With DFT (PBEsol), we obtain for diffusion of the interstitial C along the (131) twin boundary in C54 TiSi₂ (axes ordered a < b < c) (remark: not checked against measurements) a segregation energy from the same defect in bulk TiSi2 (negative if bound) of -1.22 eV.

With DFT (PBEsol), we obtain for diffusion of the interstitial C along the coincidence interface of C54 TiSi2(001) with Ti-terminated TiN(111) (surface unit cell ratio 7:19, rotation angle 4.2°, TiN strain -3.1% and -3.6%, axis convention a < b < c) (remark: the same calculation in r2SCAN missed its lab check; an idealized interface; not relaxed in its magnetic state; the interface was relaxed in a higher electronic state) a segregation energy from the same defect in bulk TiSi2 (negative if bound) of -2.42 eV.